{"compound": "[WF5(OH)]⁻(aq)", "system": "octahedral, doublet", "method": "ωB97M-V/SMD//B3LYP-D4 with 12 explicit outer waters", "remark": "a species often fell apart among outer waters", "total intrinsic atomic orbital charge on the outer waters [e]": -0.14}
{"compound": "isolated Cs atom on defective free-standing ML 1T-HfSe2 (one V_Se, upper Se sublayer)", "method": "RPBE on r²SCAN+rVV10 geometries", "remark": "not checked against measurements; may not be converged", "barrier to pass through the sheet from where it lands (from above) [eV]": 5.70, "barrier to pass through the sheet from where it lands (from below) [eV]": 5.71}
{"compound": "cubic ZnS", "system": "Cl(S) center", "method": "DD-RSH-CAM", "remark": "a further charge may be stable; this method missed its lab check", "highest stable charge [e]": 1, "lowest stable charge [e]": -1}
{"compound": "corundum (Al2O3)", "system": "Y(Al)-Zr(Al), charge -1, spin 1, about C1 symmetry, nucleus: Al with 6 O at 1.74 to 2.04 Å, 3.31 Å from the atom with the most spin", "method": "PBEsol on HSE06 geometries", "quadrupole coupling eQVzz/h of ²⁷Al [MHz]": -10.4, "net spin on the atom (in its Voronoi cell) [electrons]": 0.006}